Computed values

Task: estimate the HSE06 result for NaCu3Hf2O6 (P6_3/mcm).
Answer: highest vibration at Γ, without the longitudinal shift, in HSE06 782 cm⁻¹, strength of the strongest infrared line in HSE06 2834 km/mol per formula unit, strength per volume of all the infrared lines in HSE06 42.60 km/mol per Å³, share of the strongest infrared line in the strength of all, in HSE06 40 % and frequency of the strongest infrared line in HSE06 327 cm⁻¹

Task: estimate the r2SCAN result for Sr2AlGeO6 (Fm-3m).
Answer: root-mean-square Fermi velocity 2.38 10⁵ m/s, plasma frequency along a 2.32 eV, plasma frequency along b 2.32 eV and plasma frequency along c 2.32 eV

Q: What does r2SCAN give for Sc2TiB5 (Cmcm) (spin-orbit: if heavy)?
A: The resistivity at 300 K of a square wire 8 nm wide in r2SCAN, with any correction for spin-orbit coupling is 17.1 μΩ cm.

Q: What does r2SCAN+U give for Ti2WO7 (C2/m)?
A: The electronic permittivity is 5.62, the lowest optical vibration is -137 cm⁻¹, the highest vibration at Γ, with the longitudinal shift is 1065 cm⁻¹, the largest principal refractive index is 2.45 and the largest principal Born charge of W is 11.76 e.

Q: What does r2SCAN give for CsNaCaI3Br (Pnma) (temperature: 300)?
A: The lattice thermal conductivity along c at 300 K by the Boltzmann equation in r2SCAN is 0.19 W/(m K).

Q: What does TASK give for LaNb7O19 (P321)?
A: The calculated excess of the least direct gap over the band gap in TASK is 0.28 eV.

Task: estimate the r2SCAN result for Pt7Ga (Fm-3m).
Answer: logarithmic mean energy of the phonons that couple in r2SCAN 8.6 meV, London penetration depth without defects in r2SCAN 47 nm, coherence length without defects in r2SCAN 205 nm, spread of the superconducting gap over the Fermi surface in r2SCAN 72 %, product of λ and the phonons' mean square energy in r2SCAN 75 meV² and depairing current density without defects 23 MA/cm²

Q: What does r2SCAN give for the Al2Ti5N8H2(0001) surface (P-3m1)?
A: The surface energy is 0.0 J/m2.

Q: What does HSE06 give for K2MgS2 (Ibam)?
A: The calculated least direct gap is 4.12 eV, the density is 1.99 g/cm³ and the energy above competing phases is -36 meV/atom.

Task: estimate the the Boltzmann equation for a metal (on r2SCAN's electron-phonon coupling, with PBEsol's spin-orbit correction) result for RbAuZn (P-3m1) (spin-orbit: if heavy).
Answer: phonon-limited resistivity at 300 K in r2SCAN, with any correction for spin-orbit coupling 37.63 μΩ cm, phonon-limited resistivity at 300 K along the best direction 25.25 μΩ cm, ratio of the highest to the lowest resistivity by direction 75.55, mean free path of electrons at 300 K in r2SCAN, with any correction for spin-orbit coupling 7.9 nm, Drude lifetime of the electrons at 300 K in r2SCAN, with any correction for spin-orbit coupling 8.4 fs and resistivity at 300 K of a square wire 8 nm wide in r2SCAN, with any correction for spin-orbit coupling 39.4 μΩ cm

Q: What does r2SCAN give for weberite-type La3TaO7?
A: The volume is 15 Å³/atom.

Q: What does r2SCAN give for WNiB (Pnma)?
A: The shear modulus is 177 GPa and the Young's modulus is 451 GPa.